Ti$_3$SbO$_2$ (P-3m1), pressurized to 6 GPa by r2SCAN meta-GGA → change in volume -3.253 %
Pd$_2$Pt$_2$Al (I4/mmm), uniaxial strain ε = +1% along [100] by EAM (force field) → energy relative to the unstrained cell 0.769 meV/atom, uniaxial stress, positive in tension 1.593 GPa
SrAu$_3$Ga$_2$ (P6/mmm) by GGA-PBEsol → formation energy -0.5 eV/atom
manganese distannide (I4/mcm) by r2SCAN meta-GGA (remark: doubtful) → orbital moment of the most magnetic element 0.019 μB